Simulation summary

N2H4(ads) → NH2NH(ads) + H(ads) on Ir(111) at a PF3 precoverage of 2.9 nm⁻², A = 1.03 nm² by RPBE//rev-vdW-DF2 (remark: not checked against measurements) → reaction energy relative to isolated adsorbed species, without coadsorbate interactions -0.09 eV